{"compound": "MoO₂Cl₂ + B → MoO₂Cl + BCl reaction with all species adsorbed on Mo(321)", "method": "r2SCAN+rVV10//rev-vdW-DF2", "remark": "this method puts whole depositions too far uphill", "energy of reaction with all species adsorbed separately [eV]": 0.21}
{"compound": "Ir(CH₂CHCH₂)₂ + O → Ir(CH₂CHCH₂)(CH₂CHCH) + OH reaction with all species adsorbed on Ir(111)", "method": "rev-vdW-DF2", "remark": "this method puts whole depositions too far uphill", "energy of reaction with all species adsorbed separately [eV]": -0.08}
{"compound": "amorphous SiO2 with 4.1 OH per nm²", "system": "reaction O-H* + Mo(NtBu)2(NMe2)2 → O-Mo(NtBu)2(NMe2)* + HNMe2 (Mo(NtBu)2(NMe2)2 = bis(tert-butylimido)bis(dimethylamido)molybdenum) at a full inhibitor layer of butylphosphonic acid (bound by BuPO3H2 + OH* → PC4H10O3* + H2O; 3.4 per nm²), less one molecule per cell,, 1.45 nm² cell", "method": "HSE06-D3(BJ)//r2SCAN+rVV10", "remark": "not checked against measurements; one patch of a glass that a learned potential made; the slab has a lower form", "ΔE, separated reactants → adsorbed products [eV]": -0.18, "ΔE_rxn (separated reactants → separated products) [eV]": 0.90}
{"compound": "Si(100)-(2×1) passivated with one F per dimer atom (two per dimer)", "system": "etch step (*Si)SiF3 + F(g) → *Si• + SiF4(g) (F• breaking the last Si-Si back bond; once the site has reacted with 2 F2), 1.18 nm² cell", "method": "HSE06-D3(BJ)//r2SCAN+rVV10 with a CCSD(T) cluster correction", "remark": "not checked against measurements", "ΔE_rxn (separated reactants → separated products) [eV]": -4.48}
{"compound": "elementary step *SiCl₂OC(CH₃)(CHC(CH₃)(O)) → *acac + *SiCl₂ over PtSi(011) (Si-terminated, cell with b < a < c)", "system": "acac: acetylacetonate", "method": "optB88-vdW//rev-vdW-DF2", "remark": "not checked against measurements", "energy of reaction with all species adsorbed separately [eV]": 0.85}
{"compound": "step *Ru(acac)3 + *O → *Ru(CH₃C(O)CHC(CH₂)O)(acac)2 + *OH on the (10-11) facet of ruthenium", "system": "acac: acetylacetonate", "method": "optB88-vdW//rev-vdW-DF2", "remark": "this method puts whole depositions too far uphill; close to its periodic image, so may depend on the cell's size", "energy of reaction with all species adsorbed separately [eV]": -0.12}
{"compound": "reaction AlH3(N(CH3)3)* → AlH3* + N(CH3)3* on Al-terminated γ-TiAl(110)", "method": "rev-vdW-DF2", "remark": "this method puts whole depositions too far uphill", "energy of reaction with all species adsorbed separately [eV]": 0.22}
{"compound": "the reaction SiClI2* → SiI2* + Cl* on Si-terminated C54-TiSi2(111)", "method": "rev-vdW-DF2", "remark": "not checked against measurements", "energy of reaction with all species adsorbed separately [eV]": 0.05}